DFT results

When W4Te5S3 in Cm is calculated with vdW-DF-C09, the computed band gap is 0.56 eV.

When a substitutional tungsten impurity at the zirconium site in cubic ZrRuRhGa in F-43m (substituted fraction x = 1/8) is calculated with MS-B86bl, the D(E) averaged from about 0.4 eV below to about 0.4 eV above E$_F$ is 0.429 states/eV per atom.

We ran r²SCAN on trigonal Pd$_2$SbTe$_3$ in P-3 and found that its D(E) averaged from about 0.4 eV below to about 0.4 eV above E$_F$ is 0.443 states/eV per atom.

When a neutral lead-site vacancy in tetragonal Cs$_2$AgPbCl$_6$ in I4/m (supercell of 40 atoms) is calculated with r²SCAN+rVV10 (remark: doubtful: the average over energy may be far from the value at the Fermi level itself, and can even change the other way), the D(E) averaged from about 0.4 eV below to about 0.4 eV above E$_F$ is 0.176 states/eV per atom.

When a (010)-oriented orthorhombic V$_3$Cu surface in Cmmm (5.8-Å-thick slab) is calculated with GGA-PBEsol, the workfunction is 4.55 eV.

We ran GGA-PBEsol on orthorhombic Mn$_2$CoNi$_3$Au$_2$N in Fmm2 and found that its D(E) averaged from about 0.4 eV below to about 0.4 eV above E$_F$ is 0.752 states/eV per atom, its spin polarization ratio near the Fermi energy is -16.19 %, its largest single-site spin moment (m$_{max}$) is 2.888 μB and its ΔE$_{mix}$ vs. I4/mmm Mn$_2$Ni$_4$Au$_2$N and I4/mmm Mn$_2$Co$_4$Au$_2$N is 3.638 meV atom⁻¹.

We ran PET-MAD-S 1.6 (machine-learned potential) on orthorhombic Sc$_4$Sb$_2$PS in Cmmm and found that its VRH shear modulus G is 50.19 GPa, its polycrystalline Young's modulus (Hill) is 123.5 GPa, its maximum zone-centre vibrational frequency of the computational cell is 284.6 cm-1, its ΔE$_{mix}$ vs. Cmmm Sc$_4$Sb$_3$S and Cmmm Sc$_4$P$_3$S is 71.92 meV atom⁻¹, its Hill-averaged Poisson ratio is 0.231 and its polycrystalline longitudinal elastic wave velocity v$_l$ is 5.609 km/s.

We ran PET-OMat-S (machine-learned potential) on a neutral Cr vacancy in CrRu5Si4 in P4/mmm (40-atom cell, from the pure elements) (remark: not the ground state) and found that its E$_{form}$ is 1.04 eV.

We ran GGA-PBEsol on a substitutional iron impurity at the ruthenium site in tetragonal V$_5$RuGe$_2$ in P-4m2 (substituted fraction x = 1/4) and found that its D(E) averaged from about 0.4 eV below to about 0.4 eV above E$_F$ is 0.637 states/eV per atom.

When a (10-10)-oriented hexagonal LaInO$_3$ surface in P6$_3$/mmc (13.2-Å-thick slab) is calculated with HSE, the CBM depth below vacuum is 2.78 eV.

We ran PET-OMat-S+D3(BJ) (machine-learned potential) on monoclinic Bi$_4$SeS$_3$Cl$_4$ in Pm (remark: doubtful: the cell and its end members may not have kept one structure) and found that its ΔE$_{mix}$ vs. Pnma BiSCl and Pnma BiSeCl is 4.771 meV atom⁻¹.

When a (110)-oriented tetragonal Mg$_4$Pd$_5$Cu surface in P4/mmm (8.9-Å-thick slab) is calculated with r²SCAN, the surface formation energy is 1.26 J/m².